DFT results

A neutral In vacancy in Ag12In6Sn (R-3) (38-atom cell) was studied in r²SCAN, where its mean outward shift of the defect site's first shell of neighbours equals -0.315 Å and its largest shift of a host atom equals 3.276 Å.

A neutral As vacancy (site 3 of 7) in InAl7As7Sb (Cm) (48-atom cell) was studied in r²SCAN, where its mean outward shift of the defect site's first shell of neighbours equals -0.157 Å and its largest shift of a host atom equals 0.684 Å.

The neutral Te_Bi defect in Bi2Sb2Se3Te3 (#12) (30-atom host supercell) was studied in r2SCAN+D3(BJ), where its mean outward shift of the defect site's first shell of neighbours equals -0.012 Å and its largest shift of a host atom equals 0.279 Å.

A neutral Sn vacancy in Pd4Cu3Sn2 (C2/m) (36-atom cell) was studied in r²SCAN, where its mean outward shift of the defect site's first shell of neighbours equals -0.082 Å and its largest shift of a host atom equals 0.256 Å.

The neutral Ga_Nb defect in intermetallic Nb2Zn3Ga (#166) (24-atom host supercell) was studied in r²SCAN, where its mean outward shift of the defect site's first shell of neighbours equals 0.033 Å and its largest shift of a host atom equals 0.075 Å.

A neutral Te vacancy (site 3 of 4) in Cd4Hg3Se3Te4 (Cm) (42-atom cell) was studied in r²SCAN, where its mean outward shift of the defect site's first shell of neighbours equals -0.163 Å and its largest shift of a host atom equals 1.988 Å.

Within r²SCAN, the neutral Va_Mg defect (site 1 of 3) in Mg6VCrO8 (magnesium vanadium chromium oxide) (#123) (32-atom host supercell) is found to have a mean outward shift of the defect site's first shell of neighbours of 0.120 Å and a largest shift of a host atom of 0.154 Å.

The neutral Vac_Se defect (6-fold site) in Sc6ZrSe8 (scandium zirconium selenide) (#139) (30-atom host supercell) was studied in r²SCAN, where its mean outward shift of the defect site's first shell of neighbours equals -0.007 Å and its largest shift of a host atom equals 0.122 Å.

Within PBEsol, the neutral Si_Au defect (site 4 of 4) in Ca3Au8Si3 (calcium gold silicide) (#2) (28-atom host supercell) is found to have a mean outward shift of the defect site's first shell of neighbours of -0.028 Å and a largest shift of a host atom of 0.142 Å.

Within r²SCAN, the neutral Vac_Bi defect (7-fold site) in graţianite (MnBi2S4) (28-atom host supercell) (remark: not the ground state) is found to have a mean outward shift of the defect site's first shell of neighbours of 0.122 Å and a largest shift of a host atom of 0.360 Å.

The neutral Vac_O defect (next to 1 Co, 2 Cr and 1 Fe) in CoCrFeO4 (cobalt chromium iron oxide) (#74) (28-atom host supercell) was studied in r²SCAN (remark: not the ground state), where its mean outward shift of the defect site's first shell of neighbours equals -0.001 Å and its largest shift of a host atom equals 0.117 Å.

The neutral Vac_O defect (next to 3 Mg and 1 Ti) in Mg4TiSiO8 (#12) (28-atom host supercell) was studied in r²SCAN, where its mean outward shift of the defect site's first shell of neighbours equals -0.052 Å and its largest shift of a host atom equals 0.201 Å.

Within r2SCAN+rVV10, the neutral Te_Se defect (site 2 of 2) in Pt3TeSSe4 (#143) (27-atom host supercell) is found to have a mean outward shift of the defect site's first shell of neighbours of -0.004 Å and a largest shift of a host atom of 0.073 Å.

A neutral S vacancy (site 4 of 4) in CaGe3S4 (Pm) (32-atom cell) was studied in rVV10, where its mean outward shift of the defect site's first shell of neighbours equals -0.408 Å and its largest shift of a host atom equals 1.617 Å.

The neutral Vac_S defect (site 2 of 2) in Y8SiSe3S4 (#166) (32-atom host supercell) was studied in r²SCAN, where its mean outward shift of the defect site's first shell of neighbours equals 0.016 Å and its largest shift of a host atom equals 0.041 Å.

Within PBEsol, the neutral Zr_Sn defect (site 1 of 4) in intermetallic ZrMn6AlSn5 (#187) (39-atom host supercell) is found to have a mean outward shift of the defect site's first shell of neighbours of -0.010 Å and a largest shift of a host atom of 0.043 Å.

The neutral Va_Al defect (next to 8 Al and 4 V) in intermetallic VMn2Al5 (#139) (32-atom host supercell) was studied in r²SCAN (remark: doubtful), where its mean outward shift of the defect site's first shell of neighbours equals -0.023 Å and its largest shift of a host atom equals 0.077 Å.

The neutral Hf_Ti defect in HfTi2Si2 (hafnium titanium silicide) (#127) (30-atom host supercell) was studied in r²SCAN, where its mean outward shift of the defect site's first shell of neighbours equals 0.045 Å and its largest shift of a host atom equals 0.064 Å.

The neutral Sn_Cu defect in Cu6SnO8 (copper tin oxide) (#225) (30-atom host supercell) was studied in r²SCAN, where its mean outward shift of the defect site's first shell of neighbours equals 0.042 Å and its largest shift of a host atom equals 0.107 Å.

Within r²SCAN, the neutral Ni_Fe defect (site 2 of 2) in intermetallic FePtNi2 (#139) (48-atom host supercell) is found to have a mean outward shift of the defect site's first shell of neighbours of 0.002 Å and a largest shift of a host atom of 0.016 Å.

The neutral Vac_Cu defect (site 1 of 5) in intermetallic YHfCu10 (#47) (24-atom host supercell) was studied in r²SCAN, where its mean outward shift of the defect site's first shell of neighbours equals -0.112 Å and its largest shift of a host atom equals 0.197 Å.

The neutral Sn_Au defect (site 2 of 3) in intermetallic Y6Au5Sn (#65) (36-atom host supercell) was studied in r²SCAN, where its mean outward shift of the defect site's first shell of neighbours equals 0.072 Å and its largest shift of a host atom equals 0.093 Å.

The neutral Hf_Sb defect in HfZrSbAs (#164) (32-atom host supercell) was studied in r²SCAN, where its mean outward shift of the defect site's first shell of neighbours equals 0.047 Å and its largest shift of a host atom equals 0.050 Å.

Within HSE06, the neutral Vac_Sr defect (site 2 of 2) in Sr2TlInI6 (strontium thallium indium iodide) (#146) (30-atom host supercell) is found to have a mean outward shift of the defect site's first shell of neighbours of 0.298 Å and a largest shift of a host atom of 0.820 Å.